| Compound | Case | Method | Remark | O 1s XPS binding energy shift vs. the mean over O atoms in the defect-free film [eV] |
|---|---|---|---|---|
| InGaZnO₄ in a low-density amorphous state at 5.53 g/cm³ | O atom (of a hydroxyl; neighbours Ga at 1.87 Å (which has 3 O), In at 2.18 Å (5 O); H at 0.984 Å; 0.98 Å from the defect) at an O vacancy holding two H (charge +2; as one H on metal and a hydroxyl; the missing O was bonded to 3 In and 1 Ga; nearest metals Ga at 1.9 Å, In at 2.3 Å, In at 2.4 Å, In at 2.6 Å and In at 3.5 Å) | r2SCAN ΔSCF | a learned potential made the glass; includes a lasting rearrangement of the glass; without the cell's charged background, about 0.2 eV higher per unit of positive charge | 1.39 |